bare TiN(100), reaction MoO2Cl2 → MoO2Cl* + Cl* at a full inhibitor layer of aniline (bound by aniline → C6H6N* + ½ H2; 4.5 per nm²), less one molecule per cell,, 1.78 nm² cell / r2SCAN+rVV10 (remark: not checked against measurements) / transition-state level, with the zero of energy at the separated reactants: -3.21 eV / reaction barrier from the adsorbed state: 0.75 eV / inhibitor-induced shift in transition-state energy (inhibited minus uninhibited surface, each at its best site): 0.74 eV / reaction energy from the separated reactants to the adsorbed products: -3.22 eV
unpassivated CoO(100) surface, ligand transfer O* + SF4 → O-SF3* + F*, which hands F to a top Co atom (originally bonded to 5 O), surface area of 1.42 nm² per cell / HSE06-D3(BJ)//r2SCAN+rVV10 (remark: not checked against measurements; a higher saddle may lie on the way) / relative energy of the transition state, with the separated reactants as zero: -0.43 eV / energy barrier for the back reaction: 0.44 eV
bare Mo(110) surface, reaction Hf(NMe2)4 → Hf(NMe2)3* + NMe2* (Hf(NMe2)4 = tetrakis(dimethylamido)hafnium) at a full inhibitor layer of butanethiol (bound by BuSH → C4H9S* + ½ H2; 5.9 per nm²), A = 1.54 nm² per cell / rev-vdW-DF2//r2SCAN+rVV10 (remark: not checked against measurements; a surface atom is drawn up, over an unknown barrier; from a constrained structure, not a true saddle) / transition-state level, with the zero of energy at the separated reactants: 7.04 eV / reaction barrier from the adsorbed state: 7.57 eV / inhibitor-induced shift in transition-state energy (inhibited minus uninhibited surface, each at its best site): 9.78 eV
W native oxide, modeled as a-WO3 with 4.1 OH/nm², reaction O-[C3H9Si]* + HfCl4 → O-HfCl3* + [C3H9Si]Cl at a full inhibitor layer of (dimethylamino)trimethylsilane (bound by SiMe3(NMe2) + H* → SiC3H9* + C2H7N; 2.7 per nm²), A = 1.46 nm² per cell / HSE06-D3(BJ)//r2SCAN+rVV10 (remark: not checked against measurements; from a constrained structure, not a true saddle; one patch of a glass that a learned potential made) / transition-state level, with the zero of energy at the separated reactants: 1.67 eV / reaction barrier from the adsorbed state: 2.22 eV